Simulation summary

- S2 Se1 Sn1 Te1 Zr1 (#6), 2:2 superlattice: LDA (remark: doubtful: it includes the strain energy of another functional's geometry) formation energy -0.84 eV per atom
- NiAs-type IrSn (P63/mmc): optB88-vdW (remark: doubtful: it includes the strain energy of another functional's geometry) formation energy -0.25 eV per atom